| Crystal | Space group | Method | Result |
|---|---|---|---|
| HfZrCl4F4 | #3 | PBE0 | theoretical Eg (direct) 6.168 eV |
| Pb2ZrNbO6 | #225 | SevenNet-0 (machine-learned potential) | volume 14.4 Å³/atom |